HSE gives HfCu₂In(110) surface (space group Fm3̄m, no. 225) (4.5-Å-thick slab) an electronic density of states near the Fermi level (within about 0.2 eV) of 0.502 states/eV per atom. GGA-PBEsol gives TlSe-type In₀.₅Ga₀.₅Se(100) surface (12.2-Å-thick slab) an electronic density of states near the Fermi level (within about 0.2 eV) of 0.165 states/eV per atom.